{"formula": "RhPd2", "sg": "#139", "xc": "r2SCAN", "heat of formation [eV/atom]": 0.0}